DFT results

Mg3SSe2 (P-6m2, #187) was studied in r2SCAN+D4, where its harmonic average of the effective mass of holes over crystal directions equals 0.607 m₀.
SnGeS2 (Pmn2_1, #31) (shear strain of +4.5% between the [001] and [010] directions) was studied in DFT (LDA), where its harmonic average of the effective mass of holes over crystal directions equals 0.333 m₀.
Within GFN1-xTB (tight binding), Ge3Si7 (R3m, #160) (remark: doubtful: the gap is so narrow that the bands may be inverted) is found to have a harmonic average of the effective mass of holes over crystal directions of 0.268 m₀.
half-Heusler HfPtGe was studied in DFT-PBEsol, where its harmonic average of the effective mass of holes over crystal directions equals 0.323 m₀, its isotropic shear modulus μ (Hill approximation) equals 66.23 GPa, its polycrystalline Young's modulus (Hill) equals 175.2 GPa, its c11 equals 227.3 GPa and its c12 equals 132.9 GPa.